DFT results

tetragonal Ru2MoTi (No. 123) by r²SCAN -> electronic DOS in a window of about ±0.2 eV centered on the Fermi energy 0.700 states/eV per atom, average electron speed at the Fermi level 4.589 10⁵ m/s